When MgO:Be (rock salt, 8 Be_Mg in 16 f.u.) (space group P1, single quasi-random configuration, relaxed stress-free cell, referred to pseudocubic axes a ≤ b ≤ c) is calculated with DFT-LDA (remark: not checked against measurements; the rock-salt cell is probably only metastable; includes local shifts around the defects), the site-averaged Mg polar displacement δa is 0.041 Å, the average b-axis polar displacement of magnesium atoms is 0.001 Å, the mean Mg polar displacement along the c axis is 0.090 Å and the ionic polarisation (point-charge model, formal valences) is 70.3 μC/cm².

We ran r²SCAN+rVV10 on rock-salt MgO with 1 Be for Mg in 16 formula units ((001) film at -1% biaxial strain, space group Cm, pseudocubic axes a ≤ b) (remark: not checked against measurements; includes local shifts around the defects) and found that its site-averaged Mg polar displacement δa is 0.015 Å, its average b-axis polar displacement of magnesium atoms is 0.015 Å, its mean Mg polar displacement along the c axis is 0.019 Å and its ionic polarisation (point-charge model, formal valences) is 10.7 μC/cm².

We ran DFT-LDA on MgO:Be (rock salt, 2 Be_Mg in 16 f.u.) (one quasi-random cell, (001) film clamped to the lattice of TiN, space group P1, pseudocubic axes a ≤ b) (remark: not checked against measurements; includes local shifts around the defects) and found that its site-averaged Mg polar displacement δa is 0.028 Å, its average b-axis polar displacement of magnesium atoms is 0.012 Å, its mean Mg polar displacement along the c axis is 0.023 Å and its ionic polarisation (point-charge model, formal valences) is 19.1 μC/cm².

When rock-salt MgO with 4 Be for Mg in 16 formula units (one quasi-random cell, (111) film at 0% biaxial strain, space group P1, pseudocubic axes a ≤ b ≤ c) is calculated with DFT-LDA (remark: not checked against measurements; for one orientation of the dopants; includes local shifts around the defects), the site-averaged Mg polar displacement δa is 0.043 Å, the average b-axis polar displacement of magnesium atoms is 0.047 Å, the mean Mg polar displacement along the c axis is 0.068 Å and the ionic polarisation (point-charge model, formal valences) is 49.7 μC/cm².

We ran DFT (PBEsol) on a NaCl-type MgO–BeO superlattice with (001) orientation (4 and 2 cation planes in turn, stress-free, space group Pmn21, pseudocubic axes a ≤ b) (remark: not checked against measurements; the rock-salt cell is probably only metastable) and found that its site-averaged Mg polar displacement δa is 0.122 Å, its average b-axis polar displacement of magnesium atoms is 0.122 Å, its mean Mg polar displacement along the c axis is 0.000 Å and its ionic polarisation (point-charge model, formal valences) is 54.2 μC/cm².

We ran r²SCAN+rVV10 on rock-salt MgO with 4 Be for Mg in 16 formula units (one quasi-random cell, (111) film clamped to the lattice of NbN, space group P1, pseudocubic axes a ≤ b ≤ c) (remark: not checked against measurements; the rock-salt cell is probably only metastable; the rock-salt cell is far from its ideal form; for one orientation of the dopants; includes local shifts around the defects) and found that its site-averaged Mg polar displacement δa is 0.099 Å, its average b-axis polar displacement of magnesium atoms is 0.095 Å, its mean Mg polar displacement along the c axis is 0.186 Å and its ionic polarisation (point-charge model, formal valences) is 33.9 μC/cm².